Calculations on the CsTaTeO₆ (0 0 1) surface (space group #74) with r²SCAN (remark: may be polar) yield a surface energy γ of 1.22 J/m2.
With r²SCAN, we obtain for the TiGeSi (1 3 1) surface (space group #63) a surface energy γ of 1.22 J/m2.
Calculations on the Ta₄NbWRe₄ (1 0 3) surface (space group #139) with r²SCAN yield a surface energy γ of 3.66 J/m2.
With r²SCAN+rVV10, we obtain for the (102) surface of BeCdSn2As4 (space group I-42m) a surface energy γ of 0.80 J/m2.
With r²SCAN, we obtain for the (110) surface of Li3MgCd2Te3Br3 (space group Pmn21) a surface energy γ of 0.22 J/m2.
With r²SCAN, we obtain for the In₂TiWB₄O₆N₄ (11-22) surface (space group #149) (remark: perhaps lowered by a distortion) a surface energy γ of 1.08 J/m2.
Calculations on the YCo₄B₄ (1 0 3) surface (space group #137) with r²SCAN yield a surface energy γ of 2.29 J/m2.
Calculations on the RhIrP (3 3 1) surface (space group #216) with r²SCAN yield a surface energy γ of 2.04 J/m2.
Calculations on the Sc₂SbS (2 1 0) surface (space group #62) with r²SCAN yield a surface energy γ of 0.97 J/m2.
With r²SCAN+rVV10, we obtain for the B1 lithium bromide (1 0 0) surface a surface energy γ of 0.25 J/m2.
With r²SCAN, we obtain for the Tm₃Bi₁₃O₂₄ (1 0 0) surface (space group #1) (remark: perhaps lowered by a distortion) a surface energy γ of 0.53 J/m2.
With r²SCAN, we obtain for the Mg₆Zn₇InTe₇Se₇ (0 0 1) surface (space group #1) (remark: may be polar) a surface energy γ of 0.45 J/m2.
With r²SCAN, we obtain for the Al₂(CN₂)₃ (1 3 -1) surface (space group #12) a surface energy γ of 0.41 J/m2.
With r²SCAN, we obtain for the (01-1) surface of FeGe16Si6O44(PO4) (space group P1) a surface energy γ of 1.26 J/m2.
With r²SCAN+U+rVV10, we obtain for the La₂Cu(SeO₃)₄ (1 0 2) surface (space group #14) a surface energy γ of 0.65 J/m2.
With r²SCAN, we obtain for the (0 1 0) surface plane of CsAlO(TeO₃) (space group #36) a surface energy γ of 0.19 J/m2.